First-principles data

According to HISS, Nb3MoAl2B2 (space group P3m1) has a volume per atom of 14.5 Å^3/atom.
At the DD-RSH-CAM level, Nb1 O8 Sc2 Ta1 (space group P2, #3) shows a calculated band gap of 6.32 eV.